DFT results

Compound  Case  Theory  Remark  Result
single gas-phase pair of neutral Cl and Lu atoms  lowest electronic state obtained, classical binary collision, repulsive part of the potential only, energy in the centre-of-mass frame  scalar-relativistic LDA  not checked against measurements  σm at 100 eV 4.06 Å²; σm at 300 eV 2.50 Å²; σm at 1000 eV 1.32 Å²; σm at 3000 eV 0.686 Å²
an isolated pair of neutral Al and Ti atoms  lowest electronic state found, classical scattering by the repulsive part of the potential, by centre-of-mass energy  scalar-relativistic ωB97M-V  not checked against measurements  σm at 100 eV 3.17 Å²; σm at 300 eV 1.75 Å²; σm at 1000 eV 0.766 Å²; σm at 3000 eV 0.340 Å²
single gas-phase pair of neutral B and Lu atoms  lowest electronic state obtained, classical binary collision, repulsive part of the potential only, energy in the centre-of-mass frame  scalar-relativistic ωB97M-V  not checked against measurements  σm at 100 eV 2.47 Å²; σm at 300 eV 1.44 Å²; σm at 1000 eV 0.691 Å²; σm at 3000 eV 0.315 Å²
single gas-phase pair of neutral Ar and Kr atoms  lowest electronic state obtained, classical binary collision, repulsive part of the potential only, energy in the centre-of-mass frame  scalar-relativistic ωB97M-V  the same calculation in r2SCAN missed its lab check on noble gases' repulsion below 80 eV  σm at 100 eV 4.46 Å²; σm at 300 eV 2.50 Å²; σm at 1000 eV 1.17 Å²; σm at 3000 eV 0.562 Å²
single gas-phase pair of neutral Rh and Ag atoms  lowest electronic state obtained, classical binary collision, repulsive part of the potential only, energy in the centre-of-mass frame  scalar-relativistic ωB97M-V  not checked against measurements  σm at 100 eV 4.98 Å²; σm at 300 eV 3.19 Å²; σm at 1000 eV 1.84 Å²; σm at 3000 eV 1.02 Å²
single gas-phase pair of neutral K and Tl atoms  lowest electronic state obtained, classical binary collision, repulsive part of the potential only, energy in the centre-of-mass frame  scalar-relativistic LDA  not checked against measurements  σm at 100 eV 4.78 Å²; σm at 300 eV 2.89 Å²; σm at 1000 eV 1.56 Å²; σm at 3000 eV 0.811 Å²
single gas-phase pair of neutral Zr and Pb atoms  lowest electronic state obtained, classical binary collision, repulsive part of the potential only, energy in the centre-of-mass frame  scalar-relativistic LDA  not checked against measurements  σm at 100 eV 5.68 Å²; σm at 300 eV 3.62 Å²; σm at 1000 eV 2.07 Å²; σm at 3000 eV 1.14 Å²
an isolated pair of neutral Mg and Cs atoms  lowest electronic state found, classical scattering by the repulsive part of the potential, by centre-of-mass energy  scalar-relativistic ωB97M-V  not checked against measurements  σm at 100 eV 4.37 Å²; σm at 300 eV 2.40 Å²; σm at 1000 eV 1.19 Å²; σm at 3000 eV 0.557 Å²
single gas-phase pair of neutral Pd and Lu atoms  lowest electronic state obtained, classical binary collision, repulsive part of the potential only, energy in the centre-of-mass frame  scalar-relativistic CCSD(T)  not checked against measurements  σm at 100 eV 4.79 Å²; σm at 300 eV 3.20 Å²
single gas-phase pair of neutral V and Ga atoms  lowest electronic state obtained, classical binary collision, repulsive part of the potential only, energy in the centre-of-mass frame  scalar-relativistic r²SCAN  not checked against measurements  σm at 100 eV 3.58 Å²; σm at 300 eV 2.15 Å²; σm at 1000 eV 1.09 Å²; σm at 3000 eV 0.564 Å²
single gas-phase pair of neutral Ne and Lu atoms  lowest electronic state obtained, classical binary collision, repulsive part of the potential only, energy in the centre-of-mass frame  scalar-relativistic ωB97M-V  not checked against measurements  σm at 100 eV 3.26 Å²; σm at 300 eV 1.92 Å²; σm at 1000 eV 1.01 Å²; σm at 3000 eV 0.500 Å²
single gas-phase pair of neutral Br and Os atoms  lowest electronic state obtained, classical binary collision, repulsive part of the potential only, energy in the centre-of-mass frame  scalar-relativistic LDA  not checked against measurements  σm at 100 eV 4.76 Å²; σm at 300 eV 3.15 Å²; σm at 1000 eV 1.79 Å²; σm at 3000 eV 0.995 Å²
single gas-phase pair of neutral B and V atoms  lowest electronic state obtained, classical binary collision, repulsive part of the potential only, energy in the centre-of-mass frame  scalar-relativistic LDA  not checked against measurements  σm at 100 eV 1.77 Å²; σm at 300 eV 0.997 Å²; σm at 1000 eV 0.420 Å²; σm at 3000 eV 0.165 Å²
single gas-phase pair of neutral Ar and Tl atoms  lowest electronic state obtained, classical binary collision, repulsive part of the potential only, energy in the centre-of-mass frame  scalar-relativistic r²SCAN  not checked against measurements  σm at 100 eV 4.77 Å²; σm at 300 eV 2.87 Å²; σm at 1000 eV 1.54 Å²; σm at 3000 eV 0.793 Å²
single gas-phase pair of neutral Mg and W atoms  lowest electronic state obtained, classical binary collision, repulsive part of the potential only, energy in the centre-of-mass frame  scalar-relativistic Hartree-Fock  not checked against measurements  σm at 100 eV 3.94 Å²; σm at 300 eV 2.28 Å²; σm at 1000 eV 1.15 Å²; σm at 3000 eV 0.579 Å²
an isolated pair of neutral Si and Os atoms  lowest electronic state found, classical scattering by the repulsive part of the potential, by centre-of-mass energy  scalar-relativistic ωB97M-V  not checked against measurements  σm at 100 eV 3.88 Å²; σm at 300 eV 2.43 Å²; σm at 1000 eV 1.28 Å²; σm at 3000 eV 0.649 Å²
an isolated pair of neutral Ne and Xe atoms  lowest electronic state found, classical scattering by the repulsive part of the potential, by centre-of-mass energy  scalar-relativistic PBE0  the same calculation in r2SCAN missed its lab check on noble gases' repulsion below 80 eV  σm at 100 eV 3.61 Å²; σm at 300 eV 2.16 Å²; σm at 1000 eV 1.06 Å²; σm at 3000 eV 0.494 Å²
single gas-phase pair of neutral Mo and La atoms  lowest electronic state obtained, classical binary collision, repulsive part of the potential only, energy in the centre-of-mass frame  scalar-relativistic LDA  not checked against measurements  σm at 100 eV 5.11 Å²; σm at 300 eV 3.41 Å²; σm at 1000 eV 1.93 Å²; σm at 3000 eV 1.05 Å²
single gas-phase pair of neutral Cr and Sn atoms  lowest electronic state obtained, classical binary collision, repulsive part of the potential only, energy in the centre-of-mass frame  scalar-relativistic Hartree-Fock  not checked against measurements  σm at 100 eV 4.67 Å²; σm at 300 eV 2.81 Å²; σm at 1000 eV 1.45 Å²; σm at 3000 eV 0.760 Å²
single gas-phase pair of neutral Li and Co atoms  lowest electronic state obtained, classical binary collision, repulsive part of the potential only, energy in the centre-of-mass frame  scalar-relativistic ωB97M-V  not checked against measurements  σm at 100 eV 1.43 Å²; σm at 300 eV 0.725 Å²; σm at 1000 eV 0.298 Å²; σm at 3000 eV 0.115 Å²
single gas-phase pair of neutral Sr and W atoms  lowest electronic state obtained, classical binary collision, repulsive part of the potential only, energy in the centre-of-mass frame  scalar-relativistic r²SCAN  not checked against measurements  σm at 100 eV 5.03 Å²; σm at 300 eV 3.25 Å²; σm at 1000 eV 1.85 Å²; σm at 3000 eV 1.02 Å²
single gas-phase pair of neutral Ni and Rb atoms  lowest electronic state obtained, classical binary collision, repulsive part of the potential only, energy in the centre-of-mass frame  scalar-relativistic CCSD(T)  not checked against measurements; less sure, as one determinant describes the pair poorly  σm at 100 eV 3.69 Å²; σm at 300 eV 2.35 Å²; σm at 1000 eV 1.34 Å²; σm at 3000 eV 0.692 Å²
single gas-phase pair of neutral C and I atoms  lowest electronic state obtained, classical binary collision, repulsive part of the potential only, energy in the centre-of-mass frame  scalar-relativistic MP2  not checked against measurements  σm at 100 eV 3.08 Å²; σm at 300 eV 1.72 Å²; σm at 1000 eV 0.804 Å²; σm at 3000 eV 0.345 Å²
single gas-phase pair of neutral Si and Se atoms  lowest electronic state obtained, classical binary collision, repulsive part of the potential only, energy in the centre-of-mass frame  scalar-relativistic PBE0  not checked against measurements  σm at 100 eV 3.44 Å²; σm at 300 eV 1.96 Å²; σm at 1000 eV 0.990 Å²; σm at 3000 eV 0.457 Å²